triclinic SnSi$_8$C (space group P1), neutral missing Si atom (VSi) (site 8 of 8), vs. pure elements, 30 atoms/cell
functional: DFT-HSE06
remark: doubtful: it includes the strain energy of another functional's geometry
E$_f$: 4.3 eV

hexagonal Nb$_3$Ti$_3$Ge$_2$Si (space group P$\bar{6}$2m), (10$\bar{1}$0) facet, film thickness 17.7 Å
functional: r2SCAN+SOC
workfunction: 4.1 eV

monoclinic intermetallic Ta$_5$Al (space group P2/m)
functional: DFT-r2SCAN
atomic volume: 18 A^3/atom

monoclinic ordered SrHf$_{0.5}$Ti$_{0.5}$O$_3$ (space group C2/m), Ti-site In (InTi), 1 out of 4
functional: WC
remark: doubtful: the moment doesn't fit the electron count, so bands are partly filled on this k-mesh
net spin magnetization integrated over the cell: 0.702 Bohr magnetons
largest local magnetic moment (spin contribution): 0.076 Bohr magnetons